DFT results

| compound | symmetry | system | method | remark | result | experiment |
|---|---|---|---|---|---|---|
| Au8CuGe2 | C2/m | - | PET-OMat-S (machine-learned potential) | without LO-TO splitting | ω_max(Γ) 161 cm⁻¹ | - |
| Pd2Cu3Ga8 | Cmmm | Zn substituting for Ga (next to 4 Cu, 4 Ga and 2 Pd), 1 in 16 | SOGGA | doubtful: it includes the strain energy of another functional's geometry | substitution energy 0.13 eV | - |
| Ir2CoNi | I-4m2, no. 119 | - | GGA-PBEsol | - | θ_D^el 459.1 K | - |
| dicalcium cuprate | Immm, no. 71 | - | LDA | - | average DOS within approximately ±0.4 eV of the Fermi level 0.120 states/eV per atom | - |
| tantalum disilicide | P3212, no. 153 | W replacing Si (WSi), 1 in 18 | LDA | doubtful: it includes the strain energy of another functional's geometry | substitution energy 2.64 eV | - |
| TiAgCuAl | P4mm, no. 99 | neutral Cu-on-Ti antisite (CuTi), 32-atom cell, from the pure elements | GGA-PBEsol | doubtful | defect formation energy 0.54 eV | - |
| rock-salt cadmium monoxide | - | Ge replacing Cd (GeCd), 1 in 16 | r²SCAN | - | substitution energy 0.46 eV | - |
| KTlI2 | R-3m, no. 166 | - | HSEsol | - | calculated bandgap 3.69 eV | - |
| In2Ga5P2As5 | P1 | Cd substituting for In (next to 4 As), 1 in 4 | r²SCAN | doubtful | substitution energy 0.85 eV | - |
| CoPdZn6 | P4/mmm | Au substituting for Pd, 1 in 4 | HSE | - | average DOS within approximately ±0.4 eV of the Fermi level 0.333 states/eV per atom | - |
| Ba2IrGaN | P4/mmm, no. 123 | - | HSE | - | formation energy from the elements -0.41 eV/atom | - |
| GeSiCSn | Pm, no. 6 | neutral Sn-site vacancy (VSn) (site 1 of 2), 32-atom cell, from the pure elements | r²SCAN+SOC | doubtful: it includes the strain energy of another functional's geometry | defect formation energy 0.05 eV | - |
| LaRhSiN | P4/nmm, no. 129 | (100) slab, 5.9 Å film | HSE | doubtful: it includes the strain energy of another functional's geometry | surface energy 1.72 J/m² | - |
| ordered Cs0.2Rb0.8Br | I4/mmm, no. 139 | (110) slab, 10.4 Å film | GGA-PBEsol | - | surface energy 0.10 J/m² | - |
| Sc3AlN2 | P63/mmc | S substituting for N, 1 in 16 | GGA-PBEsol | - | substitution energy 1.25 eV | - |
| bismuth oxyselenide | C2/c, no. 15 | (100) slab, 16.5 Å film | r²SCAN | - | surface energy 0.20 J/m² | - |
| Hf2Ni3CuAl2 | P3m1 | (11-20) surface, 8.2 Å film | r²SCAN | - | work function 4.38 eV | - |
| RhAg2In | P4/mmm, no. 123 | neutral Rh-site vacancy (VRh), 32-atom cell | vdW-DF | - | average DOS within approximately ±0.4 eV of the Fermi level 0.321 states/eV per atom | - |
| CaIr2In2 | Fmmm, no. 69 | - | r²SCAN | - | reflectance at 589 nm 57.36 %; refractive index n (λ = 589 nm) 2.809; extinction coefficient k at 589 nm 3.442; refractive index n (λ = 193 nm) 1.461; extinction coefficient k at 193 nm 1.736 | - |
| Ti2RhN | R-3m, no. 166 | - | r²SCAN | - | average DOS within approximately ±0.4 eV of the Fermi level 0.663 states/eV per atom | - |
| molybdenum mononitride | P63/mmc, no. 194 | As replacing Mo (AsMo) (site 1 of 2), 1 in 16 | r²SCAN+SOC | doubtful: it includes the strain energy of another functional's geometry | substitution energy 3.58 eV | - |
| BeZnSn2As4 | I-4, no. 82 | (100) slab, 11.4 Å film | r²SCAN+SOC | doubtful: it includes the strain energy of another functional's geometry | surface energy 0.86 J/m² | - |
| Zr6C2N | P42/mnm, no. 136 | (110) slab, 7.7 Å film | r²SCAN | - | ⟨d_NN⟩ 2.250 Å; film thickness (nucleus to nucleus) 6.742 Å; minimum nearest-neighbour distance 2.188 Å | - |
| CoPd4Al5 | P4/mmm | (110) surface, 4.2 Å film | r²SCAN | - | average DOS within approximately ±0.2 eV of the Fermi level 0.438 states/eV per atom; spin polarization near the Fermi level -4.61 %; largest single-site spin moment (m_max) 1.661 Bohr magnetons | - |
| RuWO5 | Pmma, no. 51 | - | r²SCAN+rVV10 | - | cell volume per atom 12.9 A^3/atom | - |
| TaW3S3Se5 | P3m1, no. 156 | neutral H interstitial defect (H_i), 36-atom cell, from the pure elements | LDA | doubtful: it includes the strain energy of another functional's geometry | defect formation energy -1.17 eV | - |
| SrAsH | P21/m | (110) surface, 15.8 Å film | HSE | - | surface energy 0.32 J/m² | - |
| Mn2Ir2Ni5 | C2/m, no. 12 | - | r²SCAN | - | formation energy from the elements -0.12 eV/atom | - |
| ordered Cd0.6Hg0.2Zn0.2S | P1, no. 1 | neutral Zn-on-Cd antisite (ZnCd) (site 1 of 3), 30-atom cell, from the pure elements | r²SCAN | - | defect formation energy -0.23 eV | - |
| YGa3Al2 | P-3m1, no. 164 | (10-10) slab, 3.9 Å film | r²SCAN+SOC | - | work function 4.37 eV | - |
| 6R-tantalum disulphide | - | Hf replacing Ta (HfTa) (site 1 of 2), 1 in 8 | BEEF-vdW | doubtful: it includes the strain energy of another functional's geometry | substitution energy -1.38 eV | - |
| zinc-blende indium monoantimonide | - | - | HSE | - | calculated widest band gap in the vicinity of the Fermi level 0.427 eV; calculated occupied-unoccupied gap 0.427 eV | band gap = 0.17 eV (zincblende, 300 K) |